DFT results

With r²SCAN, we obtain for N incorporated on the O sublattice in ScO (space group P6₃/mmc) (1-in-18 replacement) a substitution energy of 1.9 eV.
Calculations on Re incorporated on the Ir sublattice in IrGe₄ (space group P3₁21) (1-in-6 replacement) with GGA-PBEsol yield a substitution energy of 1.7 eV.
Calculations on Na incorporated on the In sublattice in In₂Pt (space group Fm3̄m) (1-in-16 replacement) with WC (remark: doubtful: it includes the strain energy of another functional's geometry) yield a substitution energy of 0.6 eV.
With r²SCAN+rVV10+SOC, we obtain for Ga substituting for Ge in Cd2GeAs4 (space group Pnma) (1 in 4) (remark: doubtful: it includes the strain energy of another functional's geometry) a substitution energy of -0.2 eV.
With optB88-vdW, we obtain for Pb incorporated on the Ti sublattice (next to 10 Pd and 4 Ti) in Pd₅Ti₃ (space group P4/mmm) (1-in-12 replacement) (remark: doubtful: it includes the strain energy of another functional's geometry) a substitution energy of 1.6 eV.
Calculations on P incorporated on the Se sublattice (site 1 of 2) in Pd₃Se₄ (space group R3̄m) (1-in-16 replacement) with r²SCAN (remark: doubtful: it includes the strain energy of another functional's geometry) yield a substitution energy of 0.8 eV.
Calculations on Fe incorporated on the Cd sublattice in B1 CdS (1-in-27 replacement) with vdW-DF-C09 (remark: doubtful: it includes the strain energy of another functional's geometry) yield a substitution energy of 1.1 eV.
Calculations on Sb incorporated on the Mg sublattice (site 1 of 3) in MoMg₃O₆ (space group R3) (1-in-21 replacement) with GGA-PBEsol (remark: doubtful: the cell isn't fully relaxed) yield a substitution energy of 4.8 eV.